Simulation summary

intermetallic WCu3 [P6_3/mmc] was studied in r2SCAN, where its density equals 12.35 g/cm³, its mean distance to the nearest neighbour equals 2.562 Å, its lattice constant a equals 5.308 Å, its lattice constant c equals 4.129 Å and its mean distance from the Cu site to its 12 nearest neighbours equals 2.610 Å.
Mg2PtAg [Cmmm] was studied in r2SCAN, where its density equals 8.824 g/cm³, its mean distance to the nearest neighbour equals 2.784 Å, its lattice constant a equals 6.585 Å, its lattice constant b equals 6.588 Å, its lattice constant c equals 3.050 Å and its mean distance from the Ag site to its 12 nearest neighbours equals 2.913 Å.
Pb6Bi3IBr2 [C2/m] was studied in r2SCAN, where its density equals 8.309 g/cm³, its mean distance to the nearest neighbour equals 3.235 Å, its lattice constant a equals 8.108 Å, its lattice constant b equals 14.04 Å, its lattice constant c equals 8.046 Å and its β of the conventional cell equals 109.7 °.
the hafnium zirconium niobium nitride HfZrNbN3 [P6_3mc] was studied in r2SCAN, where its density equals 9.814 g/cm³, its mean distance to the nearest neighbour equals 2.229 Å, its lattice constant a equals 3.096 Å, its lattice constant c equals 16.50 Å and its mean distance from the Nb site to its 6 nearest neighbours equals 2.231 Å.